Computed values

Sn2Si3CGe4 [#160]
functional: vdW-DF
density of electronic states g(E) within roughly 0.2 eV on either side of the Fermi level: 0.111 states/eV per atom

MgO [Fm-3m]
functional: DFT (LDA)
calculated band gap: 4.85 eV
experiment: band gap = 7.7 eV (direct, optical)

FePS3, nanosheet
functional: WC
magnetic moment per atom: 0.60 Bohr magnetons per atom

Mg2CdWSe6 [Imm2]
functional: DFT-PBEsol
V/N: 29.8 Å³ per atom

CdZnSeTe [P3m1], -1.5% uniaxial strain along [1-100]
functional: DFT-PBE
remark: without LO-TO splitting
ω_max(Γ): 194 cm^-1

Fe3Ru3S8 [#166]
functional: DFT-PBE
magnetic moment per atom: 0.38 Bohr magnetons per atom

V2Hf3Te10 [#164]
functional: PBE+D3(BJ)
remark: doubtful: the average over energy may be far from the value at the Fermi level itself, and can even change the other way
density of electronic states g(E) within roughly 0.4 eV on either side of the Fermi level: 0.522 states/eV per atom

rock-salt RbF [Fm-3m]
functional: PBE+D3(BJ)
ΔHf: -2.73 eV/atom
experiment: formation enthalpy = -557.7 kJ/mol (B1, 298.15 K)

In2TeSe [#123]
functional: rev-vdW-DF2
calculated band gap: 0.00 eV

InGaO3 [#155], -0.75% uniaxial deformation along [0001]
functional: DFT (r2SCAN)
conduction-band effective mass: 0.21 m0

Sn5C3Ge2 [#160]
functional: DFT (LDA)
ΔHf: 0.71 eV/atom

VTaO5 [#11], +3.6% (001) biaxial strain
functional: PBE+D3(BJ)
maximum distance from O to its first-shell neighbors: 2.039 Å
strain perpendicular to the (001) plane: -3.000 %